DFT results

[r²SCAN] Pd5CuAs (space group P4/mmm, No. 123), Al-for-As substitution (Al_As), on 1 of 4 sublattice sites: unit-cell edge length a = 3.961 Å, cell length c = 6.763 Å, average bond length at the dopant site (8 nearest neighbors) = 2.478 Å, change in average atomic volume = -0.254 %
[HSE06] Bi4V2O11 (space group P-1), Zr substituting for Bi (site 2 of 2), 1 in 8: unit-cell edge length a = 5.627 Å, lattice constant b = 5.710 Å, cell length c = 8.153 Å, average bond length at the dopant site (7 nearest neighbors) = 2.207 Å, change in average atomic volume = -4.395 %
[r²SCAN] BaPt3As (space group C2/c), Pd substituting for Pt (9-fold site), 1 in 18: unit-cell edge length a = 6.393 Å, lattice constant b = 10.78 Å, cell length c = 5.914 Å, mean shortest interatomic distance from the doping site = 2.484 Å, change in average atomic volume = -0.019 %
[r²SCAN] Ba2PtZn2 (space group C2/m), Ni substituting for Pt, 1 in 6: unit-cell edge length a = 12.13 Å, lattice constant b = 4.356 Å, cell length c = 12.26 Å, average bond length at the dopant site (3 nearest neighbors) = 2.455 Å, change in average atomic volume = -0.405 %